Computed values

formula, symmetry, system, experimental value, functional, calculated energy band gap [eV]
indium gallium oxide InGaO3, "C2/c, #15", -, "InGaO3 (β-Ga2O3 type, C2/m): band gap 3.3 eV (approximate)", AM05, 1.4
Cu2TiSeTe2, Cmc21, -1% uniaxial strain along [010], -, DFT (r2SCAN), 0.0
ScCu2GeP, "I4mm, #107", at the lattice parameters of YCu2GeP, -, PBEsol+U+SOC, 0.0
ordered RhPdSb0.5As0.5, "P4mm, #99", -, -, MS-B86bl, 0.0